hydroxylated α-cristobalite SiO2(101) (4.9 OH/nm², single silanols), etch step (*O)SiF3 + COF2(g) → *OCOF + SiF4(g) (COF2 breaking the last Si-O back bond; once the site has reacted with 2 HF), 1.63 nm² supercell | r2SCAN+rVV10 (remark: charges from the smooth valence density) | transition-state Bader charge q of the reacting silicon atom 3.31 e | transition-state Bader charge q of the reacting oxygen atom -1.46 e | transition-state Bader charge q of the reacting carbon atom 2.27 e | transition-state Bader charge q of the reacting fluorine atom -0.67 e